Computed values

Ga8Se7Te (P3m1, No. 156)
functional: HSE06@PBE
computed width of the largest electronic gap close to E_F: 1.217 eV
computed energy of the lowest unoccupied state relative to the highest occupied state: 1.217 eV